Simulation summary

RPBE ΔSCF on r²SCAN+rVV10 geometries run on clean RuAl(110) slab, surface Al atom (bonded to 6 Ru and 3 Al, and to Ru of the adsorbate; 0.1 Å above the adsorbate-free surface's top heavy atom) beside intact adsorbed Ru(EtCp)2, coverage 1.00 × 10¹⁴ cm⁻² (remark: its lab check passed, but had no case like this; partly dissociated, with a bond stretched by over 18%; at best metastable, as a reacted form is lower) finished: Al 2p3/2 BE shift from the substrate signal = 0.27 eV
r²SCAN+rVV10 run on bare a-Al₂O₃, reaction O-[C4H12NSi]* + MoO2Cl2 → O-MoOCl2(O[C4H12NSi])* at a full inhibitor layer of (dimethylamino)trimethylsilane (bound by SiMe3(NMe2) → SiC4H12N* + CH3*; 0.9 per nm²), 1.11 nm² periodic slab model (remark: an unconfirmed saddle; one patch of a glass that a learned potential made) finished: Bader partial charge on the reacting Si atom in the transition-state structure = 3.05 e, Bader partial charge on the reacting Mo atom in the transition-state structure = 2.60 e
LAK on r²SCAN geometries run on amorphous GaZnO_x (Ga/Zn = 2/1), Ga atom (bonded to 4 O at 1.82 to 1.87 Å) (the lower in coupling of 2 such), defect-free, melt-quenched sample 1 (remark: such values missed their lab check; a learned potential made the glass) finished: C_Q(⁷¹Ga) = 14.3 MHz
optB86b-vdW on r²SCAN geometries run on ZrN (#225), Pt dissolved, element-rich limits at μi = μi(pure element) or where a vacancy formation energy reaches zero, other compounds neglected (remark: not checked against measurements) finished: equilibrium Ea for interstitial diffusion from the ground-state site, Zr-rich = 7.84 eV, equilibrium Ea for interstitial diffusion from the ground-state site, N-rich = 7.78 eV
harmonic transition-state theory on optB88-vdW//rev-vdW-DF2 run on SiH₃SiH₂SiH₂(ads) → SiH₂SiH₂(ads) + SiH₃(ads) on TaSi₂(101̄2) with Si termination (remark: the same calculation in rev-vdW-DF2 missed its lab check on barriers) finished: lg(k_fwd/s⁻¹) at 200 °C = 8.3, lg(k_fwd/s⁻¹) at 300 °C = 9.1, lg(k_fwd/s⁻¹) at 400 °C = 9.7
PBE0-D3(BJ)//ωB97X-D3(BJ) run on gas-phase proton-transfer reaction RuF₅ + N₂H₄ → Ru(NH₂NH)F₄ + HF (remark: the same calculation in ωB97M-V missed its lab check on activation energies) finished: transition-state enthalpy relative to the free reactants at 298 K for the quartet pathway = -100.1 kJ mol⁻¹
a collision-limit estimate on PBE0-D3(BJ) run on gas-phase reaction CuCl(vtms) → CuCl + SiMe3(vinyl), vtms: vinyltrimethylsilane (remark: not checked against measurements) finished: upper-limit estimate of log10(k∞ / s⁻¹) at T = 200 °C = -1.9, upper-limit estimate of log10(k∞ / s⁻¹) at T = 300 °C = 1.6, upper-limit estimate of log10(k∞ / s⁻¹) at T = 400 °C = 4.0
rev-vdW-DF2 run on the reaction HBr* → Br* + H* on W(110) (remark: the saddle is mainly another motion than the bond's breaking) finished: d(Br–H) at the transition state for the bond being cleaved = 1.53 Å, magnitude of the TS imaginary frequency with the slab atoms held fixed = 177 cm⁻¹, net Bader charge of the adsorbate at the transition state = -0.09 e, zero-point energy contribution to the forward activation barrier = -0.04 eV
HSE06 ΔSCF run on amorphous La2O3 on amorphous HfO2, Hf atom (bonded to 6 O at 1.96 to 2.42 Å; 0.4 Å into the amorphous La2O3 from the interface) in a stack (remark: atoms' shifts narrowly missed their lab check; one small model of the interface; the frozen core made Hf's shifts 21% too large in test molecules; includes this model's interface dipole) finished: Hf 4f XPS peak shift towards higher binding energy from the average position inside the amorphous HfO₂ = -0.84 eV
DFT-PBEsol run on anatase TiO2 with 4 interstitial H and 1 Ti vacancy in 16 formula units, lowest arrangement found, stress-free, space group P-4, the ideal anatase cell's axes a ≤ b (remark: the same calculation in PBEsol on the r2SCAN+rVV10 structure missed its lab check) finished: high-frequency dielectric constant along a = 6.59, clamped-ion permittivity along the b axis = 6.59, optical dielectric constant along the c axis = 5.77
LC-ωPBE-D3(BJ)/SMD//B3LYP-D4 with no outer waters run on exchange equilibrium [SiO₂(OH)₂]^2- + C₂H₄O₃ <=> [SiO(C₂H₂O₃)(OH)₂]^2- + H₂O in aqueous medium, ligand, in any protonation state: glycolate (remark: not checked against measurements, and ωB97M-V/SMD's mean absolute error on binding constants is 8.1 log units) finished: log_10 K (25 °C) = 15.4
PBEsol on r²SCAN geometries run on interstitial Na in amorphous Nb₂O₅, charge state q = +1, arithmetic mean over cells (remark: not checked against measurements; a learned potential made the glass) finished: migration energy barrier to a distance of 10 Å, referenced to the lowest site = 1.22 eV